Calculated properties

When substitutional Fe on the C site in 3C-silicon carbide (charge +1, 1 unpaired electron, Fe relaxed off the site, like an interstitial beside a vacancy, no free-carrier scattering, 1e20 defects/cm³) is calculated with HSE06 (partly with r2SCAN force constants) + T-matrix and Boltzmann transport (remark: the same calculation in r2SCAN missed its lab check on dopants that give free carriers; the defect's scattering is probably a little low; leaves out scattering by the defect's spin or reorientation; may not be converged in the phonon mesh; from a small supercell, whose images affect the defect strongly), the loss of lattice thermal conductivity (LTC) at room temperature is 67 % and the added lattice thermal resistivity Δ(1/κ_L) at room temperature is 3.8 m K/kW.